DFT results

tetragonal RbLiO(001) (space group I41/acd)
functional: HSE06, as a correction to r2SCAN
E_vac − EC (HSE06): -1.55 eV
HSE06 ionization potential of the most stable surface: 2.19 eV

monoclinic LuHfTaO6(010) (space group Pc)
functional: HSE06, as a correction to r2SCAN
E_vac − EC (HSE06): 3.68 eV
E_vac − E_VBM (HSE06): 8.70 eV